Formula	Symmetry	Functional	Calculated widest DOS gap near the Fermi level E<sub>F</sub> [eV]	Calculated HOMO-LUMO energy gap ΔE<sub>HL</sub> [eV]
RbBeI<sub>3</sub>	C2/m, monoclinic	HISS	5.322	5.322